First-principles data

At the HSE03 level, tetragonal GaCu8Ca4GeAs6 (I-42m, No. 121) shows a volume of 17.8 Å³/atom.
According to PBEsol, cubic CuRuMoNb (F-43m, No. 216) has a volume of 14.5 Å³/atom.